{"formula": "lead titanium oxide PbTiO3", "sg": "C2/m", "case": "(010) surface plane, film thickness 3.8 Å", "xc": "LDA", "electron affinity χ [eV]": 2.98}
{"formula": "AgIn2AsSe2", "sg": "I-4m2", "case": "(100) surface plane, film thickness 4.3 Å", "xc": "r²SCAN", "electron affinity χ [eV]": 4.19}